Computed values

- beta-trisilicon tetranitride, point defect Al_{Si}, neutral, 1 unpaired electron, 1e20 defects/cm³: HSE06 (partly with r2SCAN force constants) + T-matrix and Boltzmann transport (remark: the same calculation in r2SCAN missed its lab check; leaves out scattering by the defect's spin or reorientation; this method makes the pure crystal's conductivity far too high) average inverse relaxation time for phonon-defect scattering at 2 THz 0.58 ns⁻¹, average inverse relaxation time for phonon-defect scattering at 3 THz 5.6 ns⁻¹, average inverse relaxation time for phonon-defect scattering at 4 THz 9.9 ns⁻¹, average inverse relaxation time for phonon-defect scattering at 6 THz 76 ns⁻¹, average inverse relaxation time for phonon-defect scattering at 8 THz 130 ns⁻¹, average inverse relaxation time for phonon-defect scattering at 12 THz 110 ns⁻¹
- added Ta atom in a-SiCN:H (H content 39 at.%), charge +1, Fermi level at mid-gap, mean over cells' lowest sites: HSE06 on r2SCAN geometries (remark: not checked against measurements; the glass is a bond-switching model) insertion energy relative to an isolated Ta atom -5.42 eV
- single Nb adatom on 1L-MoTe2: HSE06//r2SCAN+rVV10 (remark: the same calculation in r2SCAN+rVV10 missed its lab check on barriers; the adatom is metastable, as it's lower once it enters or rearranges the surface) lowest-barrier direction's hop activation energy 0.516 eV
- a free-standing (-111) film of 6 cation layers cut from monoclinic (P21/c) ZrO2, bare, doped with 1 Ba for Zr and 1 O vacancy per 44 Å² cell, dopants in the second cation layer: LDA on r2SCAN+rVV10 geometries (remark: not checked against measurements) solution energy per Ba from rock-salt (B1) BaO, precipitating monoclinic ZrO2 1.245 eV per Ba, dopant-induced shift in the vacuum-level step ΔE_vac (dopant side minus far side) -0.37 eV
- gaseous MoCl5(thf)⁻, triplet, anion of: pentachloro(tetrahydrofuran)molybdenum: ωB97M-V//ωB97X-D3(BJ) (remark: the singlet is spin-contaminated, so the true gap is probably about twice this) E(singlet) − E(triplet) 0.35 eV
- amorphous In-Ga-Zn-O (In:Ga:Zn = 3:1:1), Ga atom (bonded to 4 O; 3.92 Å from the defect) at an O vacancy (charge +2; the missing O was bonded to 4 In; nearest metals In at 2.2 Å, In at 2.5 Å, In at 2.6 Å, In at 2.7 Å and In at 3.1 Å): r2SCAN meta-GGA (remark: not checked against measurements; a learned potential made the glass; without the cell's charged background, about 0.2 eV higher per unit of positive charge; with the core hole its sign may differ) initial-state ΔBE(Ga 1s) vs. the Ga mean in the defect-free film -0.33 eV, Ga 1s binding energy shift in the initial-state approximation, relative to the same atom without the defect 0.05 eV
- reaction Si2H6* + F* → SiH3SiH2* + HF* on Ru/Si-terminated CsCl-type RuSi(110) precovered with 12.3 F per nm², 0.97 nm² cell: harmonic transition-state theory on rev-vdW-DF2 (remark: this method missed its lab check on clean surfaces' barriers; the surface itself rearranges; the layer rearranges into a lower form than its reference; an adsorbed state may be short-lived; it may split as it lands; the layer has a lower arrangement that the search missed; may include a further rebuilding of the surface; only an estimate, as no saddle converged) log10 of the forward rate constant in s⁻¹ at 200 °C, per site at unit coverages -1.5, log10 of the forward rate constant in s⁻¹ at 300 °C, per site at unit coverages 0.6, log10 of the forward rate constant in s⁻¹ at 400 °C, per site at unit coverages 2.0
- amorphous W2C with one added Re atom, relaxed from the largest voids, mean over sites: r2SCAN meta-GGA (remark: not checked against measurements; a learned potential made the glass; an estimate, as the glass settled further at some sites; the glass settled further at some sites) solution energy relative to bulk Re 0.65 eV
- hafnium zirconate in Pc, No. 7, La_{Zr}-La_{Hf} complex, polar orthorhombic phase, Hf and Zr in alternate (001) planes, charge -1, spin 1/2, about C1 symmetry, nucleus: Zr with 7 O at 2.03 to 2.26 Å, 2.26 Å from the atom with the most spin: r2SCAN on HSE06 geometries (remark: this charge is never the stable one; the defect's images may have set the spin's place; the isotropic part lacks core polarization; in a test radical the isotropic part was over 25% off the all-electron value) axial hyperfine parameter b of ⁹¹Zr (defined by A∥ = a + 2b) -0.51 MHz
- 3C-carborundum in F-43m, No. 216, v_{C}-Al_{Si} complex, 3C polytype, charge 0, spin 1/2, about Cs symmetry, nucleus: Si with 4 C at 1.88 to 1.90 Å, 3.04 Å from the atom with the most spin: PBEsol on HSE06 geometries (remark: another electronic state than HSE06's; the isotropic part lacks core polarization) isotropic hyperfine constant a(²⁹Si) -1.99 MHz, A_dip(²⁹Si) (A∥ = A_iso + 2A_dip) -0.94 MHz
- monoclinic hafnium dioxide in P2_1/c, No. 14, W_{Hf}-Mg_{Hf} complex, charge +1, spin 1/2, about C1 symmetry, nucleus: O with 1 Mg at 2.01 Å and 2 Hf at 2.01 to 2.05 Å, 2.75 Å from the atom with the most spin: r2SCAN on HSE06 geometries (remark: this charge is never the stable one) e²qQ/h for ¹⁷O 0.98 MHz, spin density integrated over the atom's Voronoi cell 0.047 electrons
- tetragonal rutile stannic oxide, N_{i} migration, path: the lowest for long-range travel along one line, charge +3: HSE06 hybrid DFT (remark: not checked against measurements) lowest eigenvalue of the saddle-point elastic dipole tensor relative to the orientation-averaged ground state (positive for lattice expansion) -9.7 eV, middle principal value of the elastic dipole difference between the transition state and the orientational average of the ground state, positive for expansion -4.9 eV, highest principal value of the activation elastic dipole tensor (saddle point minus orientation-averaged ground state, positive for expansion) 2.8 eV
- In-for-As substitution near the interface of HfO2 with In-terminated InAs(001), 1.1 Å into the InAs from interface 2, the lower cation-terminated (001) face of InAs against HfO2, at a site bonded to 4 In: HISS (remark: one site in one model; includes a wider rearrangement of the stack; its depth differs with its charge; the same calculation in HSE06 missed its lab check) effective correlation energy U for defect charge q = 0 0.39 eV
- F on O's site in amorphous In-Ga-Zn oxide (In:Ga:Zn = 5:1:6), charge +1, as a fluoride ion, with F bonded to Zn at 2.04 Å, In at 2.22 Å, In at 2.28 Å: r2SCAN meta-GGA (remark: a learned potential made the glass) wavenumber of the highest harmonic normal mode of the defect in a frozen host 337 cm⁻¹, QTAIM charge of that F atom -0.79 e
- boron nitride in F-43m, No. 216, B primary knock-on atom (PKA), bonded to 4 N, 184-atom cell at 0 K, kicked along [1 1 0.17], 28° from pointing at a bonded neighbour, on a line that passes 0.3 Å from the B atom 2.5 Å ahead, one trajectory after a recoil of 51.4 eV: r2SCAN molecular dynamics time of maximum E_pot 28.6 fs, PKA displacement magnitude Δr at maximum E_pot 3.51 Å, d_min(B–B) reached in the cell 1.11 Å, shortest B-N interatomic distance in the supercell during the trajectory 0.96 Å, d_min(N–N) reached in the cell 1.86 Å
- amorphous ternary oxide containing indium and gallium in a mole ratio of 2 to 1, In atom (bonded to 6 O at 2.10 to 2.56 Å), defect-free, quenched sample 3: r2SCAN meta-GGA (remark: such values missed their lab check, which had only other elements; a learned potential made the glass) ¹¹⁵In quadrupolar coupling constant C_Q 92 MHz, electric field gradient asymmetry parameter 0.74
- gallium(III) nitride, point defect P_{i}, neutral, 1 unpaired electron, 1e20 defects/cm³: HSE06 (partly with r2SCAN force constants) + T-matrix and Boltzmann transport (remark: the same calculation in r2SCAN missed its lab check; leaves out scattering by the defect's spin or reorientation; from a small supercell, whose images affect the defect strongly) κ_lat perpendicular to c at 300 K 102 W/(m·K), c-axis lattice thermal conductivity κL at 300 K 104 W/(m·K)
- interfacial Al in the Ir(111)/N-TaN(0001) coincidence interface (N-terminated TaN, WC structure type), one solute atom per 1.02 nm², matched at 16:13 surface cells, rotated by 13.9°, TaN strained by 2.7% and 2.7%: r2SCAN meta-GGA (remark: this method missed its lab check; an idealized interface, with no sites tried inside the TaN; the fracture surfaces are metastable) ΔW_sep per solute atom (Rice-Wang), solute on the Ir fracture surface, negative for embrittlement 0.25 eV, ΔW_sep (solute on the Ir fracture surface) 0.04 J/m^2
- aqueous deprotonation step [Ta(C2O4)(OH)4]⁻ → [TaO(C2O4)(OH)3]²⁻ + H⁺, ligand, in any protonation state: oxalate: r2SCAN-D4/SMD//B3LYP-D4 with no outer waters and a literature proton hydration energy (remark: the same calculation in ωB97M-V/SMD missed its lab check; the method's mean absolute error on like measurements is 4.0 log units) pK_a at 25 °C 8.1
- clean InP(110), reaction AsH3(g) → AsH2* + H* (dissociative adsorption; AsH2 goes to the In atom and H to the P atom) at two top atoms that face each other across a trough (bare In and bare P), 1.47 nm² cell: transition-state theory on RPBE//r2SCAN+rVV10 (remark: r2SCAN+rVV10 missed its lab check on barriers) log10(r/s⁻¹) per free site from the gas at 1 Torr and 400 °C 0.8, log10(r/s⁻¹) per free site from the gas at 1 Torr and 550 °C 1.2, log10(r/s⁻¹) per free site from the gas at 1 Torr and 700 °C 1.5
- amorphous ternary oxide containing gallium and zinc in a mole ratio of 2 to 1, 48 Ga atoms, defect-free, quenched sample 5: HSE06 on r2SCAN geometries (remark: such values missed their lab check; a learned potential made the glass) overall mean magnitude of the ⁷¹Ga NMR quadrupolar coupling C_Q 16.7 MHz, mean abs(C_Q) of ⁷¹Ga (33 sites, Ga–O CN = 4) 16.4 MHz, mean abs(C_Q) of ⁷¹Ga (15 sites, Ga–O CN = 5) 17.3 MHz
- AlTi2C in P6_3/mmc, No. 194, chlorine trapped by the carbon vacancy, Cl next to 6 Ti: r2SCAN+rVV10 on rescaled r2SCAN geometries (remark: not checked against measurements) ZPE-uncorrected E_bind(Cl_i–vacancy) with attraction taken as positive 2.48 eV, Eb(Cl–vacancy) for interstitial Cl (positive = bound, incl. r²SCAN ZPE) 2.46 eV
- α-AlF3(01-12) at its sixfold-coordinated site, reaction Al* + 3 F* + 3 SiBr4(g) → Al vacancy + AlBr3(g) + 3 SiFBr3(g) at a top Al atom (originally bonded to 6 F), 1.92 nm² cell: rev-vdW-DF2//r2SCAN+rVV10 (remark: r2SCAN+rVV10 missed its lab check on which materials etch) overall reaction energy per atom removed 4.10 eV
- perovskite-type LaLuO3, (111) film at -2% biaxial strain, space group P21/c: r2SCAN+rVV10 (remark: not checked against measurements) Lu effective coordination number 6, max. Lu displacement from ideal site 0.00 Å, max. O displacement from ideal site 0.73 Å
- the reaction Ni(tmeda)Cl2* + Si* → Ni(tmeda)Cl* + SiCl* on Ni/Si-terminated NiSi(010) (axes b < a < c), tmeda: tetramethylethylenediamine: rev-vdW-DF2 (remark: this method missed its lab check; a lower minimum lies just before the saddle; only an estimate, as no saddle converged; further bonds break past the saddle) activation energy relative to the separately adsorbed reactants 0.13 eV
- second transition state in the aqueous cleavage of the Si-N bond of SiF2-NH in the ring SiF2NH(SiH2NH) (a cluster model of silicon nitride) by F⁻, 3 further explicit waters, etchant at 1 mol/L, associative path; at this point: H transfer: ωB97M-V/SMD//B3LYP-D4 bond order (Wiberg) of the Si–N linkage to the departing fragment 0.75, central Si atomic charge (IAO) 1.95 e, IAO charge on the leaving N -1.19 e
- decomposition of SiH3Cl* to SiH2Cl* + H* on Co/Si-terminated CoSi(100) preloaded with 1.9 (Cp)/nm², 1.56 nm² cell: harmonic transition-state theory on optB88-vdW//rev-vdW-DF2 (remark: the same calculation in rev-vdW-DF2 missed its lab check on clean surfaces' barriers; it may split as it lands) log10(kf/s⁻¹) at 200 °C 8.9, log10(kf/s⁻¹) at 300 °C 9.7, log10(kf/s⁻¹) at 400 °C 10.3
- amorphous In2O3 (a-In2O3), O atom (neighbours In at 2.05 Å (which has 6 O), In at 2.14 Å (6 O), In at 2.24 Å (7 O), In at 2.57 Å (6 O)), defect-free, quenched sample 6: HSE06 ΔSCF on r2SCAN geometries (remark: not checked against measurements; a learned potential made the glass) O 1s chemical shift in binding energy, referenced to the average of all O sites in the defect-free film -0.50 eV
- an extra W atom in amorphous Si3N4, charge 0, mean over cells' lowest sites: r2SCAN meta-GGA (remark: this method missed its lab check; a learned potential made the glass; the guest binds to a flaw of the glass in some cells) shortest W–X distance (X = any atom) 2.00 Å
- bare Ir(111), band of the bend of CH bonded to two C and Pt (mixed with the bend of CH bonded to two C and Ir; C-C stretch of CH bonded to two C and Pt; the 2nd highest in wavenumber of 4 such; one mode per cell) at the reacting site after the step Pt(MeCp)Me3 → Pt(MeCp)Me2* + Me*, 1.0 nm² cell: rev-vdW-DF2 (remark: such values missed their lab check in r2SCAN+rVV10; other bonds also changed, which the equation doesn't show; the product may have lower forms) harm. freq. 1044 cm⁻¹
- vanadium disilicide in P6_222, No. 180, free-standing (10-11) nanofilm (thickness 0.74 nm), 16 atomic layers, both faces Si-terminated and cut 0.60 Å above the next Si layer, 300 K, current along [1-210]: PBEsol on rescaled r2SCAN geometries (remark: not checked against measurements; functionals differ widely on its moments) ballistic electrical conductance per unit transverse length 2.74 G₀/nm, area-specific ballistic conductance G_bal/A 0.287 ×10¹⁵ S/m², ballistic conductance per unit area relative to bulk 0.668, conductivity relative to bulk at the same constant relaxation time 0.363
- Si dangling bond back-bonded to two Si and one O near the HfSiO4/Si(001) interface, 0.7 Å into the Si from interface 1, the upper (001) face of Si against HfSiO4, total charge 0, reaction: Si• + H2O → Si-OH + H: r2SCAN meta-GGA (remark: one path at one site in one model; the released atom ends up bonded, not free; not checked against measurements) energy of the final state with respect to the neutral dangling bond plus free H2O -0.81 eV